SrAg2ThBr8 (No. 2) by r2SCAN+rVV10 → V_zz(Ag) -9.90 ×10²¹ V/m², η_Q(Ag) 0.49, V_zz(Sr) 4.55 ×10²¹ V/m², η_Q(Sr) 0.86, absolute value of the nuclear quadrupole coupling constant of strontium 33.5 MHz, highest nuclear quadrupole resonance frequency of strontium 5.24 MHz
Cu2ZnO4 (No. 88) by r2SCAN shifted to the HSE06 gap → refractive index extrapolated to infinite wavelength 2.93, electronic part of the relative permittivity (ε_el) 8.59, index of refraction n for 589 nm light 3.67, optical birefringence (λ → ∞) 0.508, birefringence at 589 nm 0.567, photon energy at which the direct absorption coefficient reaches 1 μm⁻¹ 2.08 eV
TiNbSn (No. 63) by r2SCAN → elastic stiffness C44 59.7 GPa, elastic stiffness C55 90.4 GPa, elastic stiffness C66 59.9 GPa
Pd8AuAs2 (C2/m) by r2SCAN → average Bader volume of Pd 16.3 Å³, average Bader volume of Au 18.7 Å³, average Bader volume of As 13.4 Å³
CaGeS2 (No. 11) by r2SCAN with spin–orbit coupling → spin splitting ΔE_VB 0.00 meV, linear-in-k valence-band spin-splitting parameter 0.00 eV Å, conduction band spin-splitting energy 0.00 meV, spin-splitting coefficient α for conduction electrons 0.00 eV Å
Ag2Mg(CO3)2 (No. 12) by r2SCAN → b-axis hole effective mass 1.3 m0, effective mass of holes at 5° to the a-axis 2.9 m0, hole effective mass at 5 degrees from the direction perpendicular to the ab plane 14 m0
MnPd4Sb (No. 12) by r2SCAN → mean Bader effective charge Q_B of Mn 0.93 e, mean Bader effective charge Q_B of Pd -0.34 e, mean Bader effective charge Q_B of Sb 0.42 e
double perovskite La2MgZrO6 by r2SCAN → elastic stiffness C46 5.6 GPa
Cm2(CN2)3 (No. 12) by r2SCAN → C–N nearest-neighbor distance 1.21 angstrom, d_NN(Cm–N) 2.41 angstrom
Sr2PtAg3 (No. 8) by r2SCAN → E_f -0.42 eV atom⁻¹
Mg4PdPt3 (No. 166) by r2SCAN → Mg–Pd nearest-neighbor distance 2.72 angstrom, Mg–Pt nearest-neighbor distance 2.72 angstrom
Cs2Rb2BeSb2 (No. 166) by r2SCAN+rVV10 → energy separation between the two highest valence bands 0.03 eV
RbSnP2S7 (No. 5) by r2SCAN+rVV10 shifted to the HSE06 gap → refractive index extrapolated to infinite wavelength 2.82, electronic part of the relative permittivity (ε_el) 7.94, index of refraction n for 589 nm light 2.78, optical birefringence (λ → ∞) 0.633, birefringence at 589 nm 0.374, photon energy at which the direct absorption coefficient reaches 1 μm⁻¹ 0.71 eV
Y5PTe5 (C2/m) by r2SCAN+rVV10 → 400–700 nm absorption cross section per volume of a sphere in water in the small-particle limit 7.2 μm²/μm³, 700–1350 nm absorption cross section per volume of a sphere in water in the small-particle limit 13 μm²/μm³
Sc5Ni2Sb (No. 140) by r2SCAN → Sc 3d PDOS at E_F (states/eV/Sc atom) 0.92, Ni 3d PDOS at E_F (states/eV/Ni atom) 0.27, Sb 5s PDOS at E_F (states/eV/Sb atom) 0.014, Sb 5p PDOS at E_F (states/eV/Sb atom) 0.12
Rb4Hg3F10 (I4/mmm) by r2SCAN → compression modulus 48 GPa